First-principles data

r2SCAN+rVV10 run on NaSc3S4 (No. 166) finished: net magnetic moment μ = 0.00 μ_B/atom